| Crystal | Symmetry | System | Theory | Remark | Result |
|---|---|---|---|---|---|
| 3C-SiC | - | Ru dopant on a Si site, lowest formation energy configuration for each q | DD-r²SCAN | not checked against measurements | transition level above valence band (+1/0) 0.98 eV; pressure coefficient of the transition level's height above the valence band (+1/0) 6 meV/GPa; pressure coefficient of the transition level's depth below the conduction band (+1/0) -8 meV/GPa |
| W at the coincidence interface between Ru(0001) and β-Si3N4(0001) | - | one impurity atom per 1.58 nm², near-coincidence match of 25:3 surface cells, in-plane rotation 30°, misfit accommodated by straining Si3N4 2.6% and 2.6% | r²SCAN | not checked against measurements; an idealized interface, with no sites tried inside the Si3N4 | segregation energy from a substitutional site in bulk Ru (negative if bound) (most stable site) -0.53 eV |
| clean m-HfO2(001) | - | O atom (in C2H5O; bonded to C, and to 2 Hf of the surface) of reacted EtOH (split into C2H5O (on Hf) and H (on O)), θ = 0.95 nm⁻² | PBEsol ΔSCF on r²SCAN+rVV10 geometries | its lab check passed, but had no case like this; the surface is metastable, as it has a lower form; other products may be lower | core-level O 1s binding energy (from the vacuum level of the adsorbate-free surface, calibrated to one measured line) 537.35 eV; core-level O 1s binding-energy shift (relative to the substrate's own line) 1.17 eV |
| pristine GaAs(110) | - | surface As atom (bonded to 3 Ga, and to Ga of the adsorbate; 0.2 Å below the adsorbate-free surface's top heavy atom) beside reacted GaMe3 (split into C2H6Ga (on As) and CH3 (on Ga)), θ = 0.74 nm⁻² | HSE06 ΔSCF on r²SCAN+rVV10 geometries | its lab check passed, but had no case like this; other products may be lower | core-level As 3d5/2 binding-energy shift (relative to the substrate's own line) 0.19 eV |
| MgO in the rock-salt structure with Be occupying 1 of the 16 Mg sites in the cell | - | (111) film clamped to the lattice of TiN, space group Cm, pseudocubic axes a ≤ b ≤ c | r²SCAN+rVV10 | not checked against measurements | lattice constant a 4.202 Å; lattice constant b 4.204 Å; lattice constant c 4.204 Å; volume per formula unit 18.56 Å³; largest deviation of a cell angle from 90° 0.8 degrees |
| InGaZnO4 (amorphous, low density, 4.75 g/cm³) | - | In atom (bonded to 5 O and 1 H; to 6 O without the defect; 1.94 Å from the defect) at an O vacancy holding two H (charge +2; as one H on metal and a hydroxyl; the missing O was bonded to 1 In and 3 Zn; nearest metals Zn at 1.9 Å, In at 1.9 Å, Zn at 2.0 Å, Zn at 3.1 Å and Zn at 3.2 Å) | r²SCAN | not checked against measurements; a learned potential made the glass; without the cell's charged background, about 0.2 eV higher per unit of positive charge; with the core hole its sign may differ | initial-state In 1s binding-energy shift (relative to its element's mean in the defect-free film) 0.67 eV; initial-state In 1s binding-energy shift (relative to the same atom without the defect) 0.39 eV |
| tetragonal TiPbO3 | P4mm, #99 | Ru dopant on a Pb site | DD-RSH-CAM | - | distance from the Ru atom to its nearest neighbour, O (charge -1) 2.06 Å; displacement of the Ru atom from the lattice site (charge -1) 1.66 Å; distance from the Ru atom to its nearest neighbour, O (charge -2) 2.05 Å; displacement of the Ru atom from the lattice site (charge -2) 1.54 Å |
| β-Si3N4(0001) surface with OH and NH densities of 6.0 and 6.0 nm⁻², respectively | - | reaction O-H* + HfI4 → O-HfI3* + HI, surface cell area 1.50 nm², p = 10 Pa | transition-state theory on HSE06-D3(BJ)//r²SCAN+rVV10 | r2SCAN+rVV10 missed its lab check on sticking probabilities; a lower path may exist; includes a surface proton's move; the slab has a lower form | Arrhenius activation energy of the reaction from the adsorbed state (250 °C) 1.62 eV; log10 of the rate constant of the reaction from the adsorbed state in s⁻¹ (250 °C) -2.2 |
| bare amorphous Al2O3 | - | reaction Al(hfac)2* + Hhfac(g) → Al(hfac)3* + H* (on O) at a top Al atom (originally bonded to 3 O), 1.11 nm² cell | HSE06-D3(BJ)//r²SCAN+rVV10 | not checked against measurements; a state may be metastable; crowded by its periodic images; one patch of a glass that a learned potential made | reaction energy of the ligand's uptake -1.08 eV |
| Hf replacing Zn, plus added H, near the interface of an amorphous HfO2 layer on amorphous InGaZn4O7 | - | z = 2.1 Å into amorphous InGaZn4O7, with z = 0 at interface 1 | HISS | one site in one model; shallow levels aren't counted | stable charge across the gap of amorphous InGaZn4O7 3 e |
| the gas-phase ion-pair formation e⁻ + Co(CO)(NO)(CNMe) → Co(CO)(NO)⁺ + CNMe⁻ (as loosely held pieces) + e⁻ | - | CNMe: methyl isocyanide | ωB97M-V//ωB97X-D3(BJ) | not checked against measurements; spin-contaminated | thermochemical threshold energy at 0 K 8.89 eV |
| ZnO in the B4 (wurtzite) structure | - | ε = -2% (biaxial), (0001) film, collective wurtzite-to-wurtzite inversion via the layered-hexagonal geometry | RPA@r²SCAN on r²SCAN+rVV10 geometries | not checked against measurements | switching barrier 415.8 meV per formula unit |